At the revPBE level, the (100) facet of orthorhombic AuCuSn2 [Pnnm] (film thickness 10.5 Å) (remark: doubtful) shows a density of states within about 0.2 eV of the Fermi level of 0.413 states/eV per atom.
According to r2SCAN+SOC, the (010) facet of orthorhombic PtNiSi2 [Pmc21] (film thickness 5.9 Å) has a work function of 4.8 eV.
According to PBEsol, substitutional germanium on the arsenic site (GeAs) in tetragonal SrCuNiAs2 [I-4m2] (1 out of 10) has a lattice constant a of 4.136 Å, a lattice constant c of 10.24 Å, a mean distance from the doped site to its 4 nearest neighbours of 2.383 Å and a change in volume per atom of -0.218 %.
According to PBEsol, the (100) facet of orthorhombic PtNiGe2 [Pmn21] (film thickness 7.2 Å) has a surface energy of 1.5 J/m².
According to AM05, the (100) surface of HfO2 [P42/nmc] (3.6 Å film) (remark: doubtful: it includes the strain energy of another functional's geometry) has a surface energy of 1.0 J/m².
According to PBEsol, the (10-10) facet of SrMg2 Laves phase (film thickness 5.6 Å) has a surface energy of 0.6 J/m².
At the PET-MAD-S 1.6 (machine-learned potential) level, Cs2LiGaHF5 [Cm] shows a volume of 17 Å³ per atom.
At the PBEsol level, tetragonal Pt8Si3Ge [I4/mmm] shows an energy of formation of -0.7 eV per atom.
At the MACE-MPA-0 (machine-learned potential) level, neutral indium on the arsenic site (InAs) in tetragonal In2BP2As [I-4m2] (30-atom supercell, elemental reference states) shows a defect formation energy of 0.8 eV.
At the r2SCAN level, the (100) facet of tetragonal Hf3Ge2 [P4/mbm] (film thickness 10.8 Å) shows a work function of 3.9 eV.
According to PBE, the (110) facet of cubic BP (film thickness 11.3 Å) has a surface energy of 2.0 J/m².
At the LDA+SOC level, a 2D sheet of trigonal ZrTe2 [P-3m1] (2-layer slab) shows a work function of 5.1 eV.